r2SCAN predicts that Na3B5O8S (space group P2_1/c, no. 14) has a density of 2.41 g/cm³, an energy above competing phases of 3 meV/atom and a cohesive energy of 5.87 eV/atom.
r2SCAN gives Ca13Hg2 (space group P-1) a density of 2.62 g/cm³ and a cohesive energy of 2.01 eV/atom.